Computed values

[rev-vdW-DF2] an adatom of Ge on free-standing monolayer 2H-MoTe2 (remark: not checked against measurements): binding energy of the free neutral atom to the sheet (positive if bound) = 1.29 eV
[r2SCAN+rVV10] single Au adatom on 2% biaxially tensile-strained freestanding monolayer 2H-WSe₂ (remark: not checked against measurements): binding energy of the free neutral atom to the sheet (positive if bound) = 0.96 eV
[HSE06] N_ad on free-standing ML GaS (remark: the same atoms are lower as another defect; not checked against measurements): binding energy of the free neutral atom to the sheet (positive if bound) = 1.23 eV